Simulation summary

formula	space group	theory	result
Sc4ZrN4	C2/m	DFT-r2SCAN	total magnetic moment per atom 0.00 μB per atom
CdGe2I6	P-31m	r²SCAN+rVV10, without spin-orbit coupling, over all directions	conduction-band effective mass 0.54 m_0
AsTeSe3	P2_1/m	r²SCAN+rVV10	total magnetic moment per atom 0.00 μB per atom
W4Mo	I4/m	DFT-r2SCAN	V/N 15.8 Å³ per atom